First-principles data

With RPBE//r²SCAN+rVV10, we obtain for the etch step (*O)3Si(OCH3) + HF(g) + H2O(g) → (*O)2SiF(OCH3) + *OH + H2O(g) (HF breaking the Si-O back bond, with H2O as the proton's relay) on SiO$_{2}$(101) surface in the α-cristobalite phase with a silanol number of 4.9 OH/nm² (single silanols) (1.63 nm² surface cell) (remark: r2SCAN+rVV10 missed its lab check on barriers) an activation energy E$_{a}$ with respect to the adsorbed reactant state of 1.50 eV and a transition-state energy relative to the separated reactants of 0.62 eV.
Calculations on gaseous Mo(dmae)2 (name: bis(2-dimethylaminoethoxo)molybdenum) with r²SCAN-D4//ωB97X-D3(BJ) (remark: not checked against measurements; a ground state's spin is unsure) yield a vertical ionization energy of 5.17 eV and an adiabatic ionization energy of 4.59 eV.
With PBE0-D3(BJ)//ωB97X-D3(BJ), we obtain for the gas-phase dissociative ionization e⁻ + IrCp(NCMe) → IrCp + MeCN⁺ + 2 e⁻ (NCMe: acetonitrile) (remark: not checked against measurements) a thermodynamic threshold energy at 0 K of 13.69 eV.
Calculations on an O atom (neighbours Zn at 1.89 Å (which has 4 O), Zn at 1.93 Å (4 O), Zn at 1.95 Å (4 O), Zn at 1.96 Å (4 O)) in amorphous InZnO_x (In/Zn = 1/3) (sample 4, generated by quenching, no defect introduced, smeared by 1 eV, energy axis anchored to the peak position measured for ZnO) with r²SCAN with half a core hole (remark: such values missed their lab check; a learned potential made the glass) yield a X-ray absorption onset E$_{onset}$ at the O K edge (0.25 Mb criterion) of 531.99 eV, a centroid energy of the O K-edge absorption spectrum between 528 and 548 eV of 539.35 eV, an energy of the 1st of 4 peaks in the oxygen K-edge X-ray absorption spectrum of 535.1 eV, a hν at the 2nd of 4 O K-edge absorption maxima of 538.1 eV, an O K-edge photoabsorption peak location (no. 3 of 4) of 543.3 eV and an energy of the 4th of 4 peaks in the oxygen K-edge X-ray absorption spectrum of 547.0 eV.
Calculations on a Mo atom occupying a Ga lattice site in CuAu-ordered Ga$_{0.5}$Al$_{0.5}$As (alloy with an ordered atomic arrangement) with DD-RSH-CAM yield a PL band width W(300 K) for electron capture by the +1 state of 0.26 eV.
With RPBE, we obtain for Si substituting for Mo at the coincidence interface of tetragonal MoSi2(110) with β-Si3N4(0001) (Γ = 1/0.53 nm⁻² (antisite atoms), 3:1 surface-cell registry, azimuthal rotation 29.9°, Si$_{3}$N$_{4}$ strained 3.1% and 2.8%) (remark: the same calculation in r2SCAN missed its lab check; an idealized interface, with no sites tried inside the Si3N4; the two sides sheared, so it depends on the coverage; the fracture surfaces are metastable; includes a transfer of charge that parted faces wouldn't have) a Rice–Wang ΔW$_{sep}$ per antisite atom (Si$_{3}$N$_{4}$ fracture surface, < 0 embrittling) of 0.39 eV.
With r²SCAN+rVV10, we obtain for a rearranged surface-fluorinated m-HfO$_{2}$($\bar{1}$11) slab bearing F, with a further 2 F substituted for each of 2.3 O atoms per nm² (1.31 nm² surface cell) (remark: a rebuilt layer, which a real surface needn't reach) a mean net atomic charge (Bader) before modification, surface Hf that gains 1 added F neighbours of 2.79 e, a ⟨q$_{Bader}$⟩ after modification, surface Hf coordinated by 1 added F of 2.83 e, a mean bond distance ⟨r⟩ before surface treatment for the surviving backbonds to F and O of a surface Hf atom to which the treatment attaches 1 new F of 2.165 Å and an average length of intact back bonds to F and O after modification, for surface Hf bonded to 1 added F of 2.190 Å.
Calculations on the Σ9 (111)/(-1-15)[1-10] asymmetric tilt grain boundary in bcc W with LAK + Landauer transport (remark: the same calculation in r2SCAN missed its lab check) yield a resistance-area product of 1.99 fΩ m², a mean probability of electron backscattering into the (111) grain for incidence from that grain of 59.0 %, a mean probability of electron backscattering into the ($\bar{1}$$\bar{1}$5) grain for incidence from that grain of 60.8 % and a conductance per area from the Landauer formula of 0.3010 ×10¹⁵ S/m².
Calculations on thermal ALD of IrSi on Si-terminated IrSi(011) (axes b < a < c) from Ir(EtCp)(cod), then SiH3N(CH3)2 (doses: 10 Pa for 2 s then 100 Pa for 10 s, with 5 s purges, cod: 1,5-cyclooctadiene) with a mean-field microkinetic model on rev-vdW-DF2 (worse than guessing on published processes) (remark: this model missed its lab check; growth from the precursor alone may be false; the model has no sink for the precursor's carbon, so any that stays limits growth; no growth of IrSi, with solid C favoured; that may be false, as this functional puts deposition too far uphill) yield a net GPC (Ir, 200 °C) of 0.00 atoms/nm², a net GPC (Si, 200 °C) of 0.00 atoms/nm², a net GPC (Ir, 300 °C) of 0.00 atoms/nm², a net GPC (Si, 300 °C) of 0.00 atoms/nm², a net GPC (Ir, 400 °C) of 0.00 atoms/nm² and a net GPC (Si, 400 °C) of 0.00 atoms/nm².
Calculations on the dissociation of gaseous CoF$_{2}$⁺ into CoF and F⁺ with ωB97M-V//ωB97X-D3(BJ) (remark: not checked against measurements; a ground state's spin is unsure; spin-contaminated) yield a ΔE$_{diss}$(0 K) of 11.43 eV.
Calculations on the Hf-O pair (Hf$_{\mathrm{In}}$–O$_{\mathrm{i}}$) in GaInO$_{4}$Zn (P2/m) (Ga and Zn ordered in rows, charge +2, spin 1/2, on the In site with 6 O at a mean 2.19 Å, about Cs symmetry, nucleus: O with 1 Zn at 2.03 Å, 1 Hf at 2.17 Å and 2 In at 2.17 to 2.19 Å, 2.67 Å from the atom with the most spin, mean of 2 alike) with r²SCAN on HSE06 geometries (remark: in a test radical the isotropic part was over 25% off the all-electron value) yield an isotropic hyperfine parameter a for ¹⁷O of -5.39 MHz and an A$_{dip}$(¹⁷O) (A∥ = A$_{iso}$ + 2A_dip) of -4.11 MHz.
With r²SCAN+rVV10 on rev-vdW-DF2 geometries, we obtain for an ordered monolayer of the carboxylic acid C13H10O2 (R-COOH → RCOO* + H*, R = biphenyl-4-yl, H* on a surface anion) on bare monoclinic WO$_{3}$(001) substrate (remark: this kind of calculation missed its lab check; at one density or more, protons moved, so the layer isn't quite the equation's product) an energetically most favourable coverage on a per-molecule basis, of 1.84 and 3.69 of 3.69 molecules/nm².
With CCSD(T)//ωB97X-D3(BJ), we obtain for gaseous Sn(OH)4 (name: tetrahydroxotin) (remark: not checked against measurements) a vertical ionization energy of 11.82 eV, an adiabatic ionization energy of 10.82 eV, an EA_v of 0.31 eV, an EA_ad of 0.98 eV and a vertical electron detachment energy of the anion of 2.72 eV.
With B2GP-PLYP-D3(BJ)//ωB97X-D3(BJ), we obtain for the gas-phase ion-pair formation e⁻ + SeH(tBu) → Se(tBu)⁺ + H⁻ + e⁻ (remark: not checked against measurements) a thermodynamic threshold energy at 0 K of 10.99 eV.
With CCSD(T)//ωB97X-D3(BJ), we obtain for dissociative electron attachment to gas-phase NCl$_{2}$Br giving NCl$_{2}$⁻ (a weakly bound complex of fragments) + Br (remark: not checked against measurements) a thermodynamic threshold energy at 0 K of -1.07 eV.
Calculations on the aqueous equilibrium [InF2(H2O)4]⁺ + F⁻ ⇌ [InF3(H2O)4] with PBE0-D3(BJ)/SMD//B3LYP-D4 with no outer waters (remark: the same calculation in ωB97M-V/SMD missed its lab check; the method's mean absolute error on like measurements is 8.8 log units; a structure keeps a stray imaginary mode) yield a binding constant expressed as log10 K at 25 °C of 12.3.
With r²SCAN on HSE06 geometries, we obtain for a W atom occupying a Ga lattice site in β-Ga$_{2}$O$_{3}$ (C2/m) (charge +2, spin 1/2, on the Ga site with 6 O at a mean 2.00 Å, about Cs symmetry, nucleus: Ga with 4 O at 1.82 to 1.91 Å, 3.51 Å from the atom with the most spin, mean of 2 alike) (remark: the isotropic part lacks core polarization; in a test radical the isotropic part was over 25% off the all-electron value) a ⁶⁹Ga isotropic hyperfine coupling of 16.5 MHz and a dipolar hyperfine coupling T(⁶⁹Ga) (A∥ = A$_{iso}$ + 2T) of 0.93 MHz.
With transition-state theory on optB88-vdW//r²SCAN+rVV10, we obtain for the reaction [C4H9S]* + SiH2(NEt2)2 → NEt2* + [C4H9S]SiH2(NEt2) (SiH2(NEt2)2 = bis(diethylamino)silane) at a full inhibitor layer of butanethiol (bound by BuSH → C4H9S* + ½ H2; 5.9 per nm²), less one molecule per cell, on Mo(110) (clean surface) (1.54 nm² supercell, gas pressure 10 Pa) (remark: not checked against measurements; from a constrained structure, not a true saddle; the final products' energy is unknown; with estimated vibrations) a log10(net TOF / s⁻¹) at 150 °C, without competing reactions of -55.0, a log10(net TOF / s⁻¹) at 250 °C, without competing reactions of -45.1 and a log10(net TOF / s⁻¹) at 350 °C, without competing reactions of -38.4.
Calculations on Ti at the Σ11 (113)[1$\bar{1}$0] symmetric tilt grain boundary in fcc Al (replacing Al, 7.56 solute atoms per nm²) with LAK + Landauer transport (remark: the same calculation in r2SCAN missed its lab check on pure metals' clean boundaries; may not be converged) yield a change in specific resistance relative to the clean grain boundary of 0.951 fΩ m², a resistance-area product of 1.31 fΩ m², an electron reflection coefficient R (mean) of 64.9 % and a conductance per area from the Landauer formula of 0.4949 ×10¹⁵ S/m².
With transition-state theory on PBE0-D3(BJ), we obtain for the gas-phase reaction BCl2(NMe2) → BHCl2 + MeN=CH2 (remark: not checked against measurements) a decadic logarithm of k∞ in s⁻¹ at a temperature of 200 °C of -16.4, a decadic logarithm of k∞ in s⁻¹ at a temperature of 300 °C of -11.2 and a decadic logarithm of k∞ in s⁻¹ at a temperature of 400 °C of -7.5.
Calculations on HN(CH$_{3}$)$_{2}$ adsorbed on the Al/Ni termination of NiAl(110) with optB88-vdW//rev-vdW-DF2 (remark: the same calculation in rev-vdW-DF2 missed its lab check) yield an energy of adsorption (negative = exothermic) of -1.16 eV and an energy of formation from CH$_{4}$(g), NH$_{3}$(g) and H$_{2}$(g) of 0.72 eV.
With optB88-vdW//r²SCAN+rVV10, we obtain for the reaction SiMe3(NMe2) → SiMe3* + NMe2* (SiMe3(NMe2) = (dimethylamino)trimethylsilane) on Ru(0001) surface with a full monolayer of hydrogen adsorbed at fcc sites (1.01 nm² supercell) (remark: not checked against measurements) a reaction energy from the separated reactants to the adsorbed products of 0.65 eV.
Calculations on the reaction NH2N* → NHN* + H* on Cu(111) with rev-vdW-DF2 (remark: not checked against measurements) yield a reaction energy at infinite separation of the adsorbed species of 0.49 eV.
With LAK on r²SCAN geometries, we obtain for an O atom (neighbours Ga at 1.84 Å (which has 3 O), Ga at 1.86 Å (4 O), Zn at 1.87 Å (4 O); 2.96 Å from the defect) at an O vacancy (charge 0; the missing O was bonded to 3 Ga; nearest metals Ga at 1.5 Å, Ga at 1.6 Å, Ga at 2.2 Å, Ga at 3.4 Å and Ga at 3.7 Å) in amorphous GaZnO_x (Ga/Zn = 5/1) (remark: such values missed their lab check; a learned potential made the glass) a ¹⁷O quadrupole coupling C_Q (eQV_zz/h) of 4.81 MHz and a quadrupole asymmetry parameter η of 0.45.